DFT results

Calculations on amorphous Nb78Ga15Si7 oxide with r²SCAN+rVV10 (remark: a learned potential made the glass) yield an average Z*(Ga) of 3.47 e, an average Z*(Nb) of 6.07 e, an average Z*(O) of -2.39 e and an average Z*(Si) of 3.99 e.